Computed values

Calculations on the bimolecular surface reaction of AlH3F and RuF4 adsorbates to RuHF4 and AlH2F adsorbates on the (0001) face of ruthenium with optB88-vdW//rev-vdW-DF2 (remark: the same calculation in rev-vdW-DF2 missed its lab check; only an estimate, as no saddle converged) yield a barrier height from the separately adsorbed reactants of 1.71 eV. Calculations on interstitial N at the coincidence interface of B20 CoSi(001) with N-terminated TiN(111) (1 solute per 1.15 nm², 6:15 surface unit cell match, twist angle 0°, TiN strain 1.5% and -2.4%) with PBEsol (remark: the same calculation in r2SCAN missed its lab check; an idealized interface, with no sites tried inside the TiN; the interface was relaxed in a higher electronic state) yield a solute-induced change in the work of separation per solute atom in the Rice-Wang model, solute on the CoSi side after fracture (negative = embrittling) of -0.02 eV. With LAK on r2SCAN geometries, we obtain for a Zn atom (neighbours O at 1.89, 1.89 and 1.98 Å; nearest metal Zn at 2.65 Å; 4.63 Å from the defect) at an O vacancy holding one H (charge 0; as H on metal; the missing O was bonded to 1 In, 1 Ga and 2 Zn; nearest metals Zn at 1.9 Å, Ga at 2.0 Å, In at 2.1 Å, Zn at 2.3 Å and Zn at 3.4 Å) in amorphous In-Ga-Zn oxide (In:Ga:Zn = 1:1:2) (remark: a learned potential made the glass; it may ionize in a larger cell; this form is never the stable one in HSE06) a spin-up minus spin-down s-electron count in the atomic PAW sphere of 0.016 electrons, an atomic p spin population (PAW sphere) of 0.028 electrons and a d spin density integrated over the atom's PAW sphere of 0.013 electrons. With DD-PBE0 on HSE06 geometries, we obtain for Ir on Ga's site in InGaZnO4 [P2/m] (Ga and Zn ordered in rows, charge +3, spin 1/2, about Cs symmetry, nucleus: Ir with 5 O at 1.79 to 2.04 Å, part of the defect and with the most spin) an atomic spin population (Voronoi partitioning) of 0.510 electrons. Calculations on a freestanding (111) thin film (t = 1.81 nm) of Ta (tantalum metal) [Im-3m] (number of atomic layers N = 19) with PBEsol on rescaled r2SCAN geometries (remark: functionals differ widely on its moments) yield a max. site magnetic moment of 0.00 μ_B. Calculations on the process e⁻ + PCl2(SH) → PCl2⁻ + SH (DEA, gas phase) with r2SCAN-D4//ωB97X-D3(BJ) (remark: not checked against measurements) yield a 0 K thermochemical limit for the reaction of 1.12 eV. With RPBE//rev-vdW-DF2, we obtain for the reaction Ir(C2H4)2(Cp)* → Ir(cyclo[CCHCHCHCH])(C2H4)2* + H* on Ir(111) (remark: the barrier may be too low, as DFT didn't follow the whole path; no saddle, as the path falls straight to the products; the reactant is unbound in this method, so this means little) a peak energy of the proposed reaction pathway with respect to the adsorbed reactant of 0.35 eV. With r2SCAN+rVV10, we obtain for Sr(C5Me5)2 adsorbed on hydroxylated α-Al2O3(0001), with 15.3 bridging OH per nm² (0.73 intact molecules per nm²) a deformation energy of the surface of 0.06 eV, an adsorbate deformation energy of 0.05 eV, an interaction energy (E_int) of the distorted fragments, adsorbate and surface of -1.28 eV and a nonlocal correlation contribution to the adsorption energy (dispersion) of -0.73 eV. Calculations on non-defect Zn-O bond near the interface of a-InGaZn4O7 covered by a-Al2O3 (0.1 Å into the amorphous InGaZn4O7 from interface 2, total charge 0, reaction: Zn-O + H2O → Zn-OH + H-O) with r²SCAN (remark: one path at one site in one model; the bonds that change differ from those named; an end point may not be fully relaxed; the path dips below its end; not checked against measurements) yield a reaction energy, ΔE of 0.47 eV. With rev-vdW-DF2, we obtain for N(CH3)3 adsorbed on Rh(111) (cell cross-section 1.01 nm^2) (remark: at best metastable in rev-vdW-DF2) a mean energy of adsorption per adsorbed species at 4.0 nm⁻² (more negative = stronger binding, zero = unbound) of -0.67 eV. With RPBE + dilute-defect thermodynamics, we obtain for a Ca-on-Al antisite defect (CaAl) in Al2Ca [Fd-3m] (remark: not checked against measurements) an E_f,eff (low T, stoichiometric composition) of 1.73 eV. Calculations on the aqueous cleavage of the Y-O bond of Y(OH)2(H2O)-OSi(OH)3 (a cluster model of a silicate of Y) by H2O2 (keeping its O-O bond) (3 further explicit waters, etchant at 1 mol/L, a path on which the metal first binds the new group) with ωB97M-V/SMD//B3LYP-D4 (remark: this method missed its lab check; includes the metal's uptake of water; the metal may hold too few waters; forms with a further bridge, which can be much lower, were left out) yield a relative Gibbs energy of IM3 (bond unbroken, new non-aqua ligand on the metal center, separated reactants = 0, 25 °C) of -36.5 kJ/mol, a ΔG(TS4) vs. separated reactants (Y–O cleavage, 25 °C) of -10.7 kJ/mol and a Gibbs free energy of the product complex relative to the separated reactants at 25 °C of -32.7 kJ/mol. With r2SCAN+SOC + Boltzmann transport with a constant mean free path, we obtain for SrCd2 [Imma] (r2SCAN structure, axes a < b < c) (remark: not checked against measurements) a Δρ⊥/ρ0 (orbital, averaged over three axes, Bλ = 100 T·nm) of 3.0 %, a Δρ⊥/ρ0 (orbital, averaged over three axes, Bλ = 1000 T·nm) of 72 %, an ordinary (orbital) longitudinal magnetoresistance averaged over three axes at a field–mean-free-path product of 100 T nm of 1.5 % and an ordinary (orbital) longitudinal magnetoresistance averaged over three axes at a field–mean-free-path product of 1000 T nm of 25 %. Calculations on tetrakis(ethylmethylamido)hafnium adsorbed on a full inhibitor layer of trimethoxy(propyl)silane (bound by Si(nPr)(OMe)3 + H* → SiC5H13O2* + CH4O; 2.5 per nm²), less one molecule per cell, on amorphous HfO2 with 6.7 OH per nm² (1.19 nm² cell) with transition-state theory on HSE06-D3(BJ)//r2SCAN+rVV10 (remark: not checked against measurements; crowded by its periodic images; one patch of a glass that a learned potential made; with estimated vibrations) yield a kB T² d ln k_des/dT for molecular desorption at 250 °C of 0.96 eV, a log10[k_des,mol (s⁻¹)] at 150 °C of 8.9, a log10[k_des,mol (s⁻¹)] at 250 °C of 11.2 and a log10[k_des,mol (s⁻¹)] at 350 °C of 12.6. Calculations on CH3C(CH3)OH(ads) → CH3C(CH2)OH(ads) + H(ads) on the Ni(111) surface with rev-vdW-DF2 (remark: this method missed its lab check) yield an intrinsic activation energy of the surface step, from the adsorbed reactant of 0.57 eV. Calculations on an O atom (bonded to 1 In and 2 Ga; 2.71 Å from the defect) at interstitial H (charge -1; as H on metal; nearest metals Ga at 1.6 Å, Zn at 2.5 Å, Ga at 2.7 Å, In at 2.9 Å and In at 3.3 Å) in amorphous phase of In-Ga-Zn-O with 1:4:1 cation stoichiometry with LAK on r2SCAN geometries (remark: such values missed their lab check; a learned potential made the glass; usually not the lowest form at this charge) yield a NQCC C_Q for ¹⁷O of 5.49 MHz. Calculations on a C atom (in C12H29HfO4; bonded to H, O and 2 C; C-O 1.46 Å, C-C 1.51 to 1.52 Å) of reacted Hf(OiPr)4 (turned into C12H29HfO4 (with H from the slab, on O)) on SiO2(101) (α-cristobalite, single SiOH: 4.9 nm⁻²) (at a coverage of 0.61/nm²) with PBEsol ΔSCF on r2SCAN+rVV10 geometries (remark: not checked against measurements; other products may be lower) yield a core-level C 1s binding-energy shift (relative to C bonded to H, O and 2 C in gaseous Hf(OiPr)4) of 0.21 eV. With B2GP-PLYP-D3(BJ)//ωB97X-D3(BJ), we obtain for the gas-phase dissociative ionization e⁻ + SiF2(OMe) → SiF2⁺ + OCH3 + 2 e⁻ (remark: not checked against measurements) a 0 K thermochemical limit for the reaction of 13.55 eV. Calculations on the reaction Mo(C6H6)2 → C12H11Mo* + H* (by C-H scission) at a full inhibitor layer of acetylacetone (enol) (bound by Hacac → C5H7O2* + ½ H2; 3.3 per nm²), less one molecule per cell, on clean Mo(110) (simulation cell cross-section 1.54 nm²) with r2SCAN+rVV10 (remark: not checked against measurements; a spectator ligand has slipped on or left its metal; a structure isn't fully relaxed) yield a reaction energy before product desorption, relative to the separated reactants of 0.02 eV. Calculations on interstitial Mo in α-quartz GeO2 [P3121] with DD-RSH-CAM (remark: a lower state may be missing; less sure for a partly filled d or f shell; the host's gap may be too wide; this method missed its lab check) yield a (5+/4+) defect level above the top of the valence band of 2.55 eV, a (5+/4+) defect level below the bottom of the conduction band of 6.12 eV, a (4+/3+) defect level above the top of the valence band of 4.25 eV, a (4+/3+) defect level below the bottom of the conduction band of 4.42 eV, a (3+/+) defect level above the top of the valence band of 4.76 eV and a (3+/+) defect level below the bottom of the conduction band of 3.91 eV. With harmonic transition-state theory on r2SCAN+rVV10//rev-vdW-DF2, we obtain for the reaction WO* → W* + O* on Si-terminated tetragonal WSi2(112) (remark: the same calculation in rev-vdW-DF2 missed its lab check on barriers; the saddle has no imaginary mode on a rigid slab; a much lower path may exist) a 200 °C forward rate constant, log10(k/s⁻¹) of -5.8, a 300 °C forward rate constant, log10(k/s⁻¹) of -2.6 and a 400 °C forward rate constant, log10(k/s⁻¹) of -0.4. Calculations on F on O's site in amorphous In-Ga oxide (In:Ga = 2:1) (at an O site originally bonded to In at 2.16 Å, In at 2.17 Å, In at 2.25 Å, In at 2.30 Å, Fermi level at the conduction band minimum, against ½F2 and ½O2) with r²SCAN (remark: a learned potential made the glass; not checked against measurements; one site in one model; may include the glass's own relaxation; includes a lasting rearrangement of the glass) yield an energy required to form the defect in charge state -1 of 1.70 eV. With ωB97M-V/SMD//B3LYP-D4, we obtain for the second intermediate in the aqueous cleavage of the Ti-O bond of Ti(OH)3-OTi(OH)3 (a cluster model of TiO2) by HF2⁻ (3 further explicit waters, etchant at 1 mol/L, a path on which the metal first binds the new group; at this point: with the bond whole and a new group other than water on the metal) a Ti-O Wiberg bond order (bond to the leaving group) of 0.64, an intrinsic atomic orbital (IAO) charge on the Ti center of 1.44 e and a partial charge on the leaving oxygen from intrinsic atomic orbital analysis of -0.79 e. Calculations on the gas-phase dissociative ionization e⁻ + OtBu → tBu + O⁺ + 2 e⁻ (parent molecule: tert-butoxyl radical) with PBE0-D3(BJ)//ωB97X-D3(BJ) (remark: not checked against measurements) yield a 0 K thermochemical limit for the reaction of 17.68 eV.